Within r²SCAN+rVV10, Cl replacing Se in AgCuCdSnSe4 (space group I-4) (1 in every 20 substituted) (remark: doubtful) is found to have a substitutional energy of -0.24 eV. As substituting for Ta in L12 TaCo3 (space group Pm-3m) (1 in 8) was studied in r2SCAN, where its substitutional energy equals 1.42 eV. Within HSE06, Cu substituting for Au in La3Au2Ag3 (space group P31m) (1 in 6) (remark: doubtful: it includes the strain energy of another functional's geometry) is found to have a substitutional energy of 1.25 eV. Within PET-OMAD-S (machine-learned potential), Nb replacing Mo in TiMoC2 (space group R-3m) (1 in every 7 substituted) is found to have a substitutional energy of -1.24 eV. Within SevenNet-l3i5 (machine-learned potential), O replacing B (6-fold site) in ZrIr3B4 (space group P63/m) (1 in every 16 substituted) is found to have a substitutional energy of 0.37 eV. Au substituting for Pt (4-fold site) in Ca2Pt3PdAl4 (space group P-4m2) (1 in 12) was studied in AM05 (remark: doubtful: it includes the strain energy of another functional's geometry), where its substitutional energy equals 0.91 eV. Al substituting for Ga in InGaSSe (space group C2/m) (1 in 6) was studied in rVV10, where its substitutional energy equals -0.64 eV. Zn substituting for In in TaRu2In (space group P4/mmm) (1 in 8) was studied in PBEsol, where its substitutional energy equals -0.27 eV. Within HSE06, Be replacing Pd in Pd2In3 (space group P-3m1) (1 in every 18 substituted) (remark: doubtful) is found to have a substitutional energy of 2.27 eV. Within r2SCAN, Sn at a substitutional site in Ni (1 in every 27 substituted) is found to have a substitutional energy of 0.32 eV. Within PET-MAD-S 1.6 (machine-learned potential), C replacing N (next to 4 Ti and 2 W) in Ti2W2N3 (space group I4/mmm) (1 in every 15 substituted) is found to have a substitutional energy of 1.23 eV. Sb replacing Se (3-fold site) in PbCdSe2 (space group R3m) (1 in every 14 substituted) was studied in r²SCAN+rVV10, where its substitutional energy equals 2.26 eV. Er replacing Ti in orthorhombic perovskite BaTiO3 (1 in every 8 substituted) was studied in PBEsol, where its substitutional energy equals 1.94 eV. Co replacing Pt in NbPtSi (space group Pnma) (1 in every 8 substituted) was studied in PBEsol, where its substitutional energy equals 0.18 eV. Ga replacing Si (site 1 of 2) in PdSi3P4 (space group I-42m) (1 in every 12 substituted) was studied in SCAN, where its substitutional energy equals -0.10 eV. Br substituting for Cl in Na2H4BO4Cl (space group P4/nmm) (1 in 4) was studied in HSE06 (remark: doubtful: it includes the strain energy of another functional's geometry), where its substitutional energy equals 0.47 eV. As replacing Te (next to 2 Sb and 1 Sc) in ScSbSe2Te (space group P1) (1 in every 6 substituted) was studied in r²SCAN+D3(BJ), where its substitutional energy equals 0.98 eV. Si replacing Te in tetradymite-type Sb2SeTe2 (space group R-3m) (1 in every 14 substituted) was studied in PET-OMAD-S+D3(BJ) (machine-learned potential), where its substitutional energy equals 1.22 eV. Within HSE06, Y replacing Sn in 4H-SnS2 (1 in every 8 substituted) (remark: doubtful: it includes the strain energy of another functional's geometry) is found to have a substitutional energy of -2.13 eV. Within MS0, S replacing P in BaYP2O8 (space group P-3m1) (1 in every 6 substituted) (remark: doubtful: it includes the strain energy of another functional's geometry) is found to have a substitutional energy of 1.10 eV. Zn substituting for Cu (site 2 of 2) in CaMg6Cu6 (space group C2/m) (1 in 12) was studied in PBEsol, where its substitutional energy equals -0.18 eV. Mo replacing vanadium in VSe (space group Cmcm) (1 in every 16 substituted) was studied in r2SCAN, where its substitutional energy equals 2.48 eV. Within r2SCAN, Cu at a substitutional site in Pd (1 in every 27 substituted) is found to have a substitutional energy of -0.30 eV. Sn substituting for In in CaAu2In (space group P63/mmc) (1 in 8) was studied in r2SCAN (remark: doubtful), where its substitutional energy equals 0.22 eV.